| Formula | Symmetry | System | Theory | Remark | Result |
|---|---|---|---|---|---|
| V2PdPtGe2 | Pmc21 | - | r²SCAN | not the ground state | electronic DOS in a window of about ±0.4 eV centered on the Fermi energy 0.663 states/eV per atom; spin polarization P close to the Fermi level 20.72 %; largest atomic spin magnetic moment 1.530 Bohr magnetons |
| Ru6In5P | Immm | - | SG4 | - | electronic DOS in a window of about ±0.4 eV centered on the Fermi energy 0.808 states/eV per atom |
| IrAlO4 | I41md | uniaxial strain ε = -1% along [110] | r²SCAN | - | electronic DOS in a window of about ±0.4 eV centered on the Fermi energy 0.302 states/eV per atom; energy relative to the unstrained structure 0.554 meV per atom; σ (uniaxial, tension positive) -1.678 GPa |
| Hf2Nb2WC5 | R3m | under 1.5 GPa | r²SCAN | - | electronic DOS in a window of about ±0.4 eV centered on the Fermi energy 0.275 states/eV per atom |
| ZrTeSe | P-3m1 | - | HSE | - | electronic DOS in a window of about ±0.4 eV centered on the Fermi energy 0.167 states/eV per atom |
| Mn3NbZn8 | P3m1 | - | r²SCAN | - | electronic DOS in a window of about ±0.4 eV centered on the Fermi energy 0.442 states/eV per atom; spin polarization P close to the Fermi level -16.69 %; largest atomic spin magnetic moment 4.038 Bohr magnetons |
| Ti3VS6Se2 | P3m1 | - | rVV10 | - | electronic DOS in a window of about ±0.4 eV centered on the Fermi energy 0.513 states/eV per atom; spin polarization P close to the Fermi level -7.47 %; largest atomic spin magnetic moment 0.890 Bohr magnetons |
| TaNb5N6 | Amm2 | - | BLYP | - | electronic DOS in a window of about ±0.4 eV centered on the Fermi energy 0.154 states/eV per atom |
| Pt6Zn3Al2Ga | Cmmm | - | GAM | - | electronic DOS in a window of about ±0.4 eV centered on the Fermi energy 0.279 states/eV per atom |
| VZnHgGa | Pmma | - | vdW-DF-cx | - | electronic DOS in a window of about ±0.4 eV centered on the Fermi energy 0.599 states/eV per atom |
| orthorhombic CV2 | - | under 5 GPa | DFT-LDA | - | electronic DOS in a window of about ±0.4 eV centered on the Fermi energy 0.675 states/eV per atom |
| Sn4BiAs2 | P1 | - | GGA-PBEsol | - | electronic DOS in a window of about ±0.4 eV centered on the Fermi energy 0.298 states/eV per atom |
| NaCa3Ta2O9 | P-3m1 | at the lattice parameters of NaBa3Ta2O9 | HSE | - | electronic DOS in a window of about ±0.4 eV centered on the Fermi energy 0.437 states/eV per atom |
| HfZr6In | Amm2 | - | HSE | - | electronic DOS in a window of about ±0.4 eV centered on the Fermi energy 0.933 states/eV per atom |
| Sn3Bi6SbAs2 | C2/m | - | DFT-LDA | - | electronic DOS in a window of about ±0.4 eV centered on the Fermi energy 0.553 states/eV per atom |
| Ag12Al5In | P-62m | - | r2SCAN+SOC | - | electronic DOS in a window of about ±0.4 eV centered on the Fermi energy 0.260 states/eV per atom |